First-principles data

* C8H16N2O8S2 (P-1): HSE06+D3(BJ) calculated min. direct gap 4.779 eV
* Cs2PtTeO6 (#164): r²SCAN calculated band gap Eg 3.11 eV
* C10H24N2NiO6 (#5), at 1 GPa: HISS calculated band gap Eg 6.64 eV
* Mn16SnGe (C2/m), +1.2% uniaxial strain along [010]: GGA-PBEsol strain energy per atom 1.269 meV atom⁻¹, uniaxial stress σ (positive in tension) 3.071 GPa
* MgZn3S3Te (P3m1), +6.75% shear strain between [0001] and [1-100]: DFT-LDA me* 0.15 m0
* Ba2SH2 (#139): TASK onset of the high-absorption region (α ≥ 10/μm) 4.590 eV, optical reflectivity at a wavelength of 589 nm 11.01 %, 589 nm refractive index 1.993, extinction coefficient at 589 nm 0.000, 193 nm refractive index 2.591, extinction coefficient at 193 nm 0.948
* YWF6 (#225), (001) plane strained biaxially by +0.5%: CHGNet 0.3.0 (machine-learned potential) strain energy per atom 0.760 meV atom⁻¹, mean biaxial stress (tension positive) 1.170 GPa
* RhIn2 (#70): r²SCAN mean atomic volume 19.9 Å³/atom